gas-phase electron-impact dissociative ionization e + C₂F₂ → CF⁺ + CF + 2e, parent molecule: difluoroacetylene by CCSD(T)//ωB97X-D3(BJ) -> thermochemical threshold at 0 K 13.92 eV
amorphous Al₂O₃ surface with an OH density of 7.2 nm⁻², reaction [C6H5N]H* + AlMe3 → [C6H5N]AlMe2* + CH4 (AlMe3 = trimethylaluminium) at a full inhibitor layer of aniline (bound by aniline + OH* → C6H6N* + H2O; 4.5 per nm²), 1.11 nm² cell by r2SCAN+rVV10 (remark: one patch of a glass that a learned potential made; the slab has a lower form) -> atoms-in-molecules (AIM) charge of the reacting N atom at the transition state -1.72 e, atoms-in-molecules (AIM) charge of the reacting H atom at the transition state 0.33 e, atoms-in-molecules (AIM) charge of the reacting Al atom at the transition state 2.41 e, atoms-in-molecules (AIM) charge of the reacting C atom at the transition state -0.60 e
clean amorphous InGaZnO₄, C atom (in C5H5; bonded to H and 2 C; one of 4 alike) of reacted MgCp2 (split into C5H5Mg (on O and Zn) and C5H5 (on In)), coverage 0.86 per nm² by PBEsol ΔSCF on r2SCAN+rVV10 geometries (remark: its lab check passed, but had no case like this; one small patch, and a learned potential made the glass; other products may be lower) -> C 1s core-level binding energy (CLBE, from the surface's pre-adsorption vacuum level, aligned to one measured peak) 289.40 eV
gaseous As(NHMe)3 by PBE0-D3(BJ) -> minimum As-N distance from the central atom to a ligand 1.842 Å, d_max(As-N), center to ligand 1.857 Å, intrinsic atomic orbital (IAO) charge of the central As atom 0.92 e, Bader charge of the central As atom 1.48 e